[transition-state theory on optB88-vdW//r²SCAN+rVV10] amorphous SiO2 surface bearing 4.1 OH groups per nm², reaction O-H* + HfCp(OMe)3 → O-Hf(C5H5)(OMe)2* + MeOH (HfCp(OMe)3 = (cyclopentadienyl)trimethoxohafnium) at a full inhibitor layer of (dimethylamino)trimethylsilane (bound by SiMe3(NMe2) + H* → SiC3H9* + C2H7N; 2.8 per nm²), cell footprint 1.45 nm², gas pressure set to 10 Pa (remark: not checked against measurements; one patch of a glass that a learned potential made; the slab has a lower form; with estimated vibrations): activation energy for reaction out of the adsorbed state from the Arrhenius equation at 250 °C = 1.38 eV, common logarithm of the forward reaction rate coefficient (per second, from the adsorbed state) at 250 °C = -6.1, common logarithm of the rate coefficient for the reverse process (per second) at 250 °C = 10.1, log10 of the reaction probability per impingement at T = 250 °C = -16.2